crystal  case  theory  remark  isotropic ⁹¹Zr HFCC [MHz]
m-ZrO2  complex of a Ge atom occupying a Zr lattice site and a Ge atom occupying a Zr lattice site, charge +1, spin 1/2, about Ci symmetry, nucleus: Zr with 7 O at 2.05 to 2.30 Å, 4.52 Å from the atom with the most spin, mean of 2 alike  DD-PBE0 on HSE06 geometries  the isotropic part is numerically unsure by about 3 MHz; the isotropic part lacks core polarization  -0.58